Q: What does DFT (r2SCAN) give for Al8 Co1 Pd2 [#12]?
A: The Co 3d PDOS per atom integrated over occupied states is 8.1, the barycentre of the filled part of the Co 3d band referenced to the Fermi energy is -2.01 eV, the Pd 4d PDOS per atom integrated over occupied states is 9.3, the barycentre of the filled part of the Pd 4d band referenced to the Fermi energy is -4.60 eV, the Al 3p PDOS per atom integrated over occupied states is 2.2 and the barycentre of the filled part of the Al 3p band referenced to the Fermi energy is -4.28 eV.

Q: What does DFT (r2SCAN) give for Ru1 Sc2 Zn3 [#166]?
A: The lightness (L*) is 79, the colour parameter a* is -2, the yellowness (b*) is -2 and the CIELAB chroma C* is 3.